Computed values

| Formula | Space group | System | Theory | Remark | Result |
|---|---|---|---|---|---|
| gaseous NH2OH | - | name: hydroxylamine | B2GP-PLYP-D3(BJ)//ωB97X-D3(BJ) | - | vertical ionization energy 10.61 eV; adiabatic ionization energy 9.06 eV |
| Mo(c-CCHCHCHCH)(CO)2(NO)* → Mo(CO)2(NO)* + c-CCHCHCHCH* on Mo(321) | - | - | optB88-vdW//rev-vdW-DF2 | the same calculation in rev-vdW-DF2 missed its lab check; the path may rise further; the barrier may be far too high, as the path may not begin at the reactant's lowest pose; only an estimate, as no saddle converged | intrinsic activation energy of the surface step, from the adsorbed reactant 1.82 eV |
| reactant complex of the gas-phase reaction Ti(N(CH3)2)4 + C6H5OH → Ti(OC6H5)(N(CH3)2)3 + HN(CH3)2 | - | singlet; second reactant: a molecular model of a phenolic hydroxyl; surface modeled: an oxidised carbon mask, or a resist | ωB97X-D3(BJ) | - | Ti-N bond length (bond that breaks during the reaction) 1.96 Å; Mayer bond order of the Ti–N bond broken in the reaction 0.74; H-O bond length (bond that breaks during the reaction) 0.99 Å; Mayer bond order of the H–O bond broken in the reaction 0.89; r_Ti–O (bond formed during the reaction) 3.99 Å; bond order (Mayer) of the Ti–O bond formed on going from reactants to products 0.00 |
| CH$_{2}$ adsorbed on I-precovered Ir(111) with 5.8 I atoms per nm² | - | in-plane cell area 1.03 nm² | rev-vdW-DF2 | an adsorbed state may be short-lived | net charge of the adsorbed species by Bader analysis -0.22 e; adsorption-induced work function shift Δφ 0.19 eV; highest adsorbate normal-mode frequency (harmonic approximation) 3028 cm-1 |
| aqueous half-reaction [MoOF5(OH)]²⁻ + H⁺ + e⁻ ⇌ [MoOF5]²⁻ + H2O | - | - | ωB97M-V/SMD//B3LYP-D4 with 12 explicit outer waters | the method's mean absolute error on like measurements is 0.19 V | standard-state reduction potential referenced to SHE 1.65 V |
| w-AlN with 8.33% Y on the cation sublattice, ordered as complete columns parallel to c | - | Al$_{44}$Y$_{4}$N$_{48}$ cell relaxed to zero stress, P reversal in 48 f.u., lowest-energy path obtained with no constraints imposed | r2SCAN+rVV10 | not checked against measurements | polarisation switching barrier 82.9 meV per formula unit |
| cubic indium(III) oxide | - | P on the O site (P$_{O}$), q = +1, with off-site relaxation of the phosphorus atom | DFT-PBEsol | - | interatomic distance between P and the closest of the oxygen atoms neighboring it or its unrelaxed position 1.69 Å; P–O stretching force constant for the nearest O among the neighbors of P and of its initial site 17.2 eV/Å²; interatomic distance between P and the closest of the indium atoms neighboring it or its unrelaxed position 2.34 Å; P–In stretching force constant for the nearest In among the neighbors of P and of its initial site 12.6 eV/Å²; phosphorus–indium separation (2nd–3rd closest In atoms neighbouring P or its initial position) 2.53 Å; spring constant for stretching between phosphorus and each of the 2nd through 3rd closest indium atoms adjacent to it or to its initial position 6.7 eV/Å² |
| SiMe3(NMe2) adsorbed on Si0.5Ge0.5(100)-(2×1), with one H on each dimer atom | - | molecularly adsorbed at 0.82 per nm² | HSE06-D3//r2SCAN+rVV10 | not checked against measurements; one random arrangement of the alloy | adsorption energy, defined as E(adsorbate/surface) − E(surface) − E(free adsorbate) -0.59 eV |
| aqueous cleavage of the Si-C bond of Si(OH)3-C≡CH (a cluster model of a low-k film, as made or after a plasma) by OH⁻ | - | 3 additional explicit water molecules, 1 M etchant, associative mechanism | ωB97M-V/SMD//B3LYP-D4 | this method missed its lab check; the change with temperature is unreliable | overall free-energy barrier ΔG‡ (80 °C, largest climb from the reactants or any earlier minimum) 56.9 kJ mol⁻¹; base-10 logarithm of the per-bond Eyring rate in s⁻¹ at 80 °C and an etchant concentration of 1 mol L⁻¹ 4.5 |
| the gas-phase ion-pair formation e⁻ + GaCl(OH) → Ga(OH)⁺ + Cl⁻ + e⁻ | - | - | r2SCAN-D4//ωB97X-D3(BJ) | not checked against measurements | thermochemical reaction threshold ΔE(0 K) 8.29 eV |
| 2×1-reconstructed clean Si(001) | - | reaction BH3(g) → BH2* + H* (dissociative adsorption) at neighbouring atoms of two dimers in one row (bare Si and bare Si), A = 2.36 nm² per surface cell | RPBE//r2SCAN+rVV10 | r2SCAN+rVV10 missed its lab check on barriers; a higher saddle may lie on the way; the path was followed in a higher electronic state; the saddle covers only a later part of the step | energy barrier measured from the adsorbed state 0.72 eV; ΔE$_{TS}$ with reactants at infinite separation as reference -0.92 eV; E$_{a}$,rev 0.37 eV |
| amorphous InGaZnO_x (In/Ga/Zn molar ratio 3/2/1) | - | O atom (bonded to 3 In and 1 Zn; 3.94 Å from the defect) at an O vacancy holding one H (charge +1; as H on metal; the missing O was bonded to 2 In and 2 Ga; nearest metals Ga at 2.1 Å, In at 2.2 Å, In at 2.2 Å, Ga at 2.4 Å and In at 3.5 Å) | DFT-r2SCAN | not checked against measurements; a learned potential made the glass; without the cell's charged background, about 0.2 eV higher per unit of positive charge; with the core hole its sign may differ | O 1s BE shift (initial state only) vs. mean O BE of the defect-free film 0.73 eV; ΔE$_{B}$(O 1s, initial state) with respect to the same site in the defect-free cell -0.01 eV |
| ring scission of cyclo[CCCHCHCH]* giving the open chain CHCHCHCC* on Si-terminated CoSi$_{2}$(111) | - | - | rev-vdW-DF2 | this method missed its lab check | intrinsic activation energy of the surface step, from the adsorbed reactant 1.59 eV |
| amorphous SiO2 | - | reaction Si-O + H2 → Si-H + H-O of one molecule with one Si-O bond, at the bond with the lowest transition state found | PBE0-D3(BJ) on r2SCAN+rVV10 geometries | barely checked against measurements; a learned potential made the glass; probably about 0.2 eV too low, to judge by coupled cluster on molecules | energy barrier relative to the most stable pre-reaction complex at the bond 1.87 eV |
| RuO$_{2}$* dissociation to RuO* + O* on CO/Ru(0001) with 3.9 CO species/nm² | - | in-plane cell area 1.02 nm² | harmonic transition-state theory on optB88-vdW//rev-vdW-DF2 | the same calculation in rev-vdW-DF2 missed its lab check on clean surfaces' barriers; any barrier to entering the layer is left out | log10 of the reactive sticking probability at 300 °C, assuming no blocking by the layer 0.0 |
| β-Mo$_{2}$N(001) surface reaction Mo(NH)Cl$_{2}$(ad) + H(ad) → Mo(NH)Cl(ad) + HCl(ad) (Mo/N termination) | - | - | RPBE//rev-vdW-DF2 | the saddle is only one stage's, and another may be higher; DFT didn't follow the whole path | activation barrier with respect to the separately adsorbed reactants 2.40 eV |
| aqueous oxidation of the Si-Si bond of SiH(GeH3)2-SiH3 (a cluster model of SiGe) by peracetic acid | - | +3 explicit H2O, 1 M etchant, 1-step oxidation | r2SCAN-D4/SMD//B3LYP-D4 | this method missed its lab check; the change with temperature is unreliable | base-10 logarithm of the per-bond Eyring rate in s⁻¹ at 80 °C and an etchant concentration of 1 mol L⁻¹ 0.3 |
| ordered Ga$_{0.25}$Al$_{0.75}$P | P$\bar{4}$3m | Er on the Al site (Er$_{Al}$), ordered alloy | DD-RSH-CAM | - | nearest-neighbour Er–P distance, charge state 0 2.63 Å; off-center distance of the Er dopant, charge state 0 0.02 Å |
| amorphous AlF3 | - | reaction Al* + F* + C2H6(g) → Al(C2H5)* + HF(g) at a top Al atom (originally bonded to 5 F), 1.39 nm² cell | HSE06-D3(BJ)//r2SCAN+rVV10 | not checked against measurements; one site of one small amorphous model | reaction energy for uptake of the ligand 1.85 eV |
| alpha-aluminum oxide | - | Zn on the Al site (Zn$_{Al}$), q = +1, S = 1, approximate C3 symmetry | r2SCAN on HSE06 geometries | such values missed their lab check; not corrected for spin contamination | spin-spin contribution to the zero-field splitting D -283 MHz; absolute value of the rhombic ZFS parameter E (spin-spin part) 0.00 MHz |
| gas-phase negative ion formation via e⁻ + SiF$_{2}$Cl → SiF$_{2}$⁻ + Cl | - | - | B2GP-PLYP-D3(BJ)//ωB97X-D3(BJ) | not checked against measurements | thermochemical reaction threshold ΔE(0 K) 2.36 eV |
| gaseous ReI3 | - | name: rhenium triiodide | r2SCAN-D4//ωB97X-D3(BJ) | not checked against measurements | vertical ionization energy 7.71 eV; adiabatic ionization energy 7.44 eV; electron affinity E(optimized neutral) − E(optimized anion) 2.67 eV |
| gas-phase dissociative ionization e⁻ + SnMe3(OH) → SnMe3 + OH⁺ + 2 e⁻ | - | - | CCSD(T)//ωB97X-D3(BJ) | not checked against measurements | thermochemical reaction threshold ΔE(0 K) 17.08 eV |
| hydroxylated monoclinic HfO2(-111), with 2.3 terminal OH and 2.3 bridging OH per nm² | - | Ru atom (bonded to 10 C) of intact adsorbed (2,4-dimethylpentadienyl)(ethylcyclopentadienyl)ruthenium, coverage 0.76 per nm² | r2SCAN on r2SCAN+rVV10 geometries | - | Q$_{Bader}$ of Ru (ground state) 0.64 e; Bader atomic charge q(Ru) in the core-hole final state, hole charge counted 0.37 e; number of electrons gained by the adsorbate on core-hole formation from Bader analysis, which overestimates the charge transfer 0.11 |
| F atom loss from gaseous CF$_{2}$CFCF$_{2}$ to form CF$_{2}$CFCF | - | parent molecule: pentafluoroallyl radical | PBE0-D3(BJ)//ωB97X-D3(BJ) | not checked against measurements | bond dissociation energy at 0 K 4.58 eV |
| non-crystalline In-Ga oxide of metal composition In:Ga = 1:1 | - | O atom (bonded to 3 In and 1 Ga; 2.73 Å from the defect) at an O vacancy (charge +2; the missing O was bonded to 3 In and 1 Ga; nearest metals Ga at 2.0 Å, In at 2.3 Å, In at 2.5 Å, In at 2.7 Å and In at 3.3 Å) | DFT-r2SCAN | not checked against measurements; a learned potential made the glass; without the cell's charged background, about 0.2 eV higher per unit of positive charge; with the core hole its sign may differ | O 1s BE shift (initial state only) vs. mean O BE of the defect-free film 0.80 eV; ΔE$_{B}$(O 1s, initial state) with respect to the same site in the defect-free cell 0.31 eV |
| zinc-blende InP | F-43m | interstitial O | r2SCAN+rVV10 | - | nearest-neighbour O–P distance, charge state 0 1.60 Å |
| Si-terminated MoSi$_{2}$(10$\bar{1}$1) slab (hexagonal bulk structure) with CHCHCH adsorbed | - | - | optB88-vdW//rev-vdW-DF2 | the same calculation in rev-vdW-DF2 missed its lab check | formation energy referenced to gas-phase CH$_{4}$ and H$_{2}$ 2.32 eV |
| TaSi$_{2}$ (tantalum disilicide) | P6$_{2}$22 | 0.2 at.% Ta-rich | r2SCAN + dilute-defect thermodynamics | this method missed its lab check on diffusion in compounds | E$_{a}$,eff for V_Si-mediated diffusion along [001] at 300 °C (formation + migration) 1.92 eV; effective activation energy for diffusion along c via the Ta antisite-vacancy pair at 300 °C (formation + migration) 1.68 eV; apparent activation energy for diffusion parallel to c by the Si interstitial mechanism at 300 °C, formation and migration energies combined 5.65 eV |
| gaseous AlCl2(NHtBu) | - | name: (tert-butylamido)dichloroaluminium | ωB97M-V//ωB97X-D3(BJ) | - | vertical ionization energy 9.23 eV |
| CH2C adsorbed on Si-terminated NbSi2(10-12) | - | - | optB88-vdW//rev-vdW-DF2 | the same calculation in rev-vdW-DF2 missed its lab check | formation energy referenced to gas-phase CH$_{4}$ and H$_{2}$ 1.83 eV |
| gaseous TeMe(vinyl) | - | name: methyl(vinyl)tellurium | CCSD(T)//ωB97X-D3(BJ) | not checked against measurements; the ion is at best metastable | adiabatic electron affinity (AEA) with the anion as a loose complex of fragments -0.16 eV; VDE of the anion (dissociated into weakly bound fragments) 2.03 eV |